Computed values

- AgPSe (space group Pnma), (100) surface, 18.4 Å film: HSE06 (remark: doubtful: it includes the strain energy of another functional's geometry) specific surface energy 0.15 J m⁻²
- molybdenum(VI) oxide-II (space group P21/m), Pd_Mo, on 1 of 8 sublattice sites: rVV10 (remark: doubtful: the cell isn't fully relaxed) ΔE_sub 9.85 eV
- VSn, (10-11) film, about 8 Å thick, with In for the outermost Sn: r2SCAN (remark: doubtful) DOS near EF (about ±0.2 eV) 0.661 states/eV per atom, spin polarisation near the Fermi level 1.04 %, highest spin moment of any atom 2.366 Bohr magnetons
- Pt3Co (space group Pm-3m), Ga_Pt, 8.33% Ga doping: PBEsol DOS near EF (about ±0.4 eV) 1.239 states/eV per atom, spin polarisation near the Fermi level -48.74 %, total spin magnetic moment of the cell 10.49 Bohr magnetons, highest spin moment of any atom 1.866 Bohr magnetons
- (110) CuNi2Ti surface (space group P4/mmm), 4.3 Å thin film: HSE06 work function φ 4.37 eV
- Pt5Ti5Ge2Si3 (space group Imm2), Ti-site vanadium (site 1 of 3), on 1 of 10 sublattice sites: HSE06 theoretical electronic gap between occupied and empty levels 1.145 eV, total spin magnetic moment of the cell 1 Bohr magnetons, highest spin moment of any atom 1.375 Bohr magnetons
- Gd2CCl (space group R-3m), (11-20) surface, 3.6 Å film: PBEsol specific surface energy 1.07 J m⁻²
- L12 Pt3Ti (space group Pm-3m), Bi_Pt, on 1 of 24 sublattice sites: r2SCAN ΔE_sub 3.90 eV
- K2Na2SSe (space group P4mm), As substituting for S, 1 in 4: r2SCAN cell parameter a 4.676 Å, unit-cell edge length c 7.683 Å, ⟨d⟩ from the doped site to its 4 NNs 2.977 Å, ΔV_atom/V_atom 2.594 %
- Ta5W2VC8 (space group Cm), neutral Ta vacancy (site 1 of 5), 48-atom cell, from the pure elements: LDA (remark: doubtful: it includes the strain energy of another functional's geometry) E_form 4.54 eV
- Cr5Mo4 (space group I4/mmm), neutral V_Mo, 27 atoms per supercell: HSE06 DOS near EF (about ±0.4 eV) 0.539 states/eV per atom
- AgPt2Mg4 (space group R-3m), Ni_Ag, on 1 of 4 sublattice sites: r²SCAN+rVV10 ΔE_sub 0.45 eV
- HgCu2SiS2Te2 (space group C2), Pb_Cu, on 1 of 8 sublattice sites: PET-MAD-S 1.6 (machine-learned potential) ΔE_sub 0.57 eV
- GaCoFeSi (space group F-43m): LDA DOS near EF (about ±0.4 eV) 0.605 states/eV per atom
- InRhLa4 (space group C2/c), Hg_In, on 1 of 4 sublattice sites: HSE06 DOS near EF (about ±0.4 eV) 0.799 states/eV per atom
- BiAgBa (space group P-6m2), neutral Kr_i, 24-atom host supercell, chemical potentials taken from the elemental phases: PBEsol E_form 2.24 eV
- TaLaBa2O6 (space group R-3), Ca_Ta, on 1 of 4 sublattice sites: SevenNet-l3i5 (machine-learned potential) ΔE_sub 7.99 eV
- IrLaSbO6 (space group P312), neutral F_i, 27 atoms per supercell: r²SCAN-L DOS near EF (about ±0.4 eV) 0.344 states/eV per atom, spin polarisation near the Fermi level -49.78 %, total spin magnetic moment of the cell 4.001 Bohr magnetons, highest spin moment of any atom 0.782 Bohr magnetons
- (101) PtIr5 surface (space group P4/mmm), 10.6 Å thin film: MS-PBEl (remark: doubtful: it includes the strain energy of another functional's geometry) specific surface energy 2.81 J m⁻²
- Hf2Mo3Ge4 (space group P21/c), As substituting for Ge (next to 1 Ge, 3 Hf and 5 Mo), 1 in 16: PET-MAD-S 1.6 (machine-learned potential) ΔE_sub -0.07 eV
- Ti3InN2 (space group P63/mmc), neutral Ti vacancy (6-fold site), 48-atom cell: HSE12 DOS near EF (about ±0.4 eV) 0.366 states/eV per atom
- (010) CrU2N3 surface (space group Immm), 3.7 Å thin film: r2SCAN work function φ 2.65 eV
- ZrHf4S8Te2, P_S (site 2 of 4) in a sheet, on 1 of 24 sublattice sites: HSE06 theoretical max. energy gap near EF 0.507 eV, theoretical electronic gap between occupied and empty levels 0.000 eV
- (001) ZnAu surface (space group P213), 5.0 Å thin film: HSE06 (remark: doubtful) DOS near EF (about ±0.2 eV) 0.324 states/eV per atom